Simulation summary

formula	space group	case	functional	calculated band gap [eV]	measured
GaAl	#166	under biaxial strain of +3% in the (10-10) plane	DFT (PBE)	0.00	-
SnF2	Fm-3m	on the lattice of PbF2	GW (G0W0@PBE)	4.89	-
NaSbSe₂	#166	cell parameters taken from NaAsSe₂	DFT (PBEsol)	0.72	unstrained NaSbSe2 (Fm-3m): band gap = 1.3 eV (298 K, approximate)
ScF₃	#221	-	PBE0	9.61	-